First-principles data

- zinc-blende ZnS [F-43m], Al migration by the interstitial mechanism, path: the lowest for long-range travel, charge +1: r²SCAN (remark: a rival form or path lies close; not checked against measurements) energy barrier to migration with the cell volume changed hydrostatically by -1.5% 0.991 eV, energy barrier to migration with the cell volume changed hydrostatically by +1.5% 0.907 eV, activation energy for migration in the most favorable orientation, (001) biaxial strain of -2% 0.976 eV, activation energy for migration in the most favorable orientation, (001) biaxial strain of +2% 0.892 eV, migration energy at -1% strain under uniaxial stress along [110], most favorable orientation 0.920 eV, migration energy at +1% strain under uniaxial stress along [110], most favorable orientation 0.902 eV
- cubic Y2O3 [Ia-3], Au migration by the interstitial mechanism, path: the lowest for long-range travel, charge +1: r²SCAN (remark: not checked against measurements) energy barrier to migration with the cell volume changed hydrostatically by -1.5% 0.662 eV, energy barrier to migration with the cell volume changed hydrostatically by +1.5% 0.699 eV, migration energy at +1% strain under uniaxial stress along [110], most favorable orientation 0.691 eV
- zinc-blende GaAs [F-43m], Cr migration by the interstitial mechanism, path: the lowest for long-range travel, charge +1: r²SCAN (remark: this method missed its lab check) energy barrier to migration with the cell volume changed hydrostatically by -1.5% 0.496 eV, energy barrier to migration with the cell volume changed hydrostatically by +1.5% 0.421 eV, activation energy for migration in the most favorable orientation, (001) biaxial strain of -2% 0.517 eV, activation energy for migration in the most favorable orientation, (001) biaxial strain of +2% 0.403 eV, migration energy at -1% strain under uniaxial stress along [110], most favorable orientation 0.461 eV, migration energy at +1% strain under uniaxial stress along [110], most favorable orientation 0.435 eV
- 3C-SiC [F-43m], Al migration by the vacancy mechanism, path: the lowest for long-range travel, on Si's site, paired with a vacancy of Si, charge -1: r²SCAN (remark: a change of spin could lower the barrier; the pair may not be bound; not checked against measurements) energy barrier to migration with the cell volume changed hydrostatically by -1.5% 4.813 eV, energy barrier to migration with the cell volume changed hydrostatically by +1.5% 4.334 eV, activation energy for migration in the most favorable orientation, (001) biaxial strain of -2% 4.568 eV, activation energy for migration in the most favorable orientation, (001) biaxial strain of +2% 3.881 eV, migration energy at -1% strain under uniaxial stress along [110], most favorable orientation 4.626 eV, migration energy at +1% strain under uniaxial stress along [110], most favorable orientation 4.484 eV
- bixbyite scandium(III) oxide, Mn hopping between interstitial positions, path: the lowest for long-range travel, charge +3: r²SCAN (remark: a rival form or path lies close; the supercell may bias an open shell's anisotropy; not checked against measurements) energy barrier to migration with the cell volume changed hydrostatically by -1.5% 1.031 eV, energy barrier to migration with the cell volume changed hydrostatically by +1.5% 0.851 eV, activation energy for migration in the most favorable orientation, (001) biaxial strain of -2% 1.071 eV, activation energy for migration in the most favorable orientation, (001) biaxial strain of +2% 0.586 eV, migration energy at -1% strain under uniaxial stress along [110], most favorable orientation 0.951 eV, migration energy at +1% strain under uniaxial stress along [110], most favorable orientation 0.797 eV
- α-quartz germanium oxide, Sn hopping between interstitial positions, path: the lowest for long-range travel along one line, charge +4: r²SCAN (remark: depends on the cell's size; a rival form or path lies close; not checked against measurements) energy barrier to migration with the cell volume changed hydrostatically by -1.5% 0.948 eV, energy barrier to migration with the cell volume changed hydrostatically by +1.5% 0.919 eV, activation energy for migration under -2% biaxial strain in the (001) plane 0.939 eV, activation energy for migration under +2% biaxial strain in the (001) plane 0.886 eV, migration energy at -1% strain under uniaxial stress along [100], most favorable orientation 0.953 eV, migration energy at +1% strain under uniaxial stress along [100], most favorable orientation 0.928 eV
- rhombohedral lanthanum aluminum oxide, Ag hopping between interstitial positions, path: the lowest for long-range travel, charge +1: r²SCAN (remark: rough, as the host's stress is far from linear; a rival form or path lies close; not checked against measurements) energy barrier to migration with the cell volume changed hydrostatically by -1.5% 1.454 eV, energy barrier to migration with the cell volume changed hydrostatically by +1.5% 1.258 eV, activation energy for migration under +2% biaxial strain in the (001) plane 1.284 eV
- cassiterite (stannic oxide), Br hopping between interstitial positions, path: the lowest for long-range travel along one line, charge +1: r²SCAN (remark: a rival form or path lies close; not checked against measurements) energy barrier to migration with the cell volume changed hydrostatically by -1.5% 0.400 eV, energy barrier to migration with the cell volume changed hydrostatically by +1.5% 0.431 eV, activation energy for migration under +2% biaxial strain in the (001) plane 0.211 eV, migration energy at -1% strain under uniaxial stress along [100], most favorable orientation 0.436 eV, migration energy at +1% strain under uniaxial stress along [100], most favorable orientation 0.399 eV
- zinc-blende AlAs [F-43m], S migration by the interstitial mechanism, path: the lowest for long-range travel, charge 0: r²SCAN (remark: not checked against measurements) energy barrier to migration with the cell volume changed hydrostatically by -1.5% 0.866 eV, energy barrier to migration with the cell volume changed hydrostatically by +1.5% 0.824 eV, activation energy for migration in the most favorable orientation, (001) biaxial strain of -2% 0.843 eV, activation energy for migration in the most favorable orientation, (001) biaxial strain of +2% 0.830 eV, migration energy at -1% strain under uniaxial stress along [110], most favorable orientation 0.847 eV, migration energy at +1% strain under uniaxial stress along [110], most favorable orientation 0.865 eV
- zinc-blende GaP [F-43m], Ge migration by the interstitial mechanism, path: the lowest for long-range travel, charge +2: r²SCAN (remark: a rival form or path lies close; not checked against measurements) energy barrier to migration with the cell volume changed hydrostatically by -1.5% 1.309 eV, energy barrier to migration with the cell volume changed hydrostatically by +1.5% 1.246 eV, activation energy for migration in the most favorable orientation, (001) biaxial strain of -2% 1.284 eV, migration energy at -1% strain under uniaxial stress along [110], most favorable orientation 1.238 eV, migration energy at +1% strain under uniaxial stress along [110], most favorable orientation 1.201 eV